DFT results

We ran ωB97M-V//r²SCAN+rVV10 on the etch step (*O)3Si(OH) + HF(g) → (*O)3SiF + H2O(g) (HF replacing OH, with a neighbouring group of the surface as the proton's relay) on a-SiO2 surface, OH coverage 4.1 nm⁻² (Si site with initial Si–O bond lengths of 1.59, 1.61, 1.64 and 1.65 Å, cell area 1.45 nm²) (remark: r2SCAN+rVV10 missed its lab check on barriers; one patch of a glass that a learned potential made; one site of one small amorphous model; the surface is metastable, as it has a lower form) and found that its intrinsic activation energy (relative to the adsorbed reactant) is 0.77 eV, its energy of the transition state relative to the isolated reactants is 0.07 eV and its reverse barrier from an intermediate is 0.54 eV.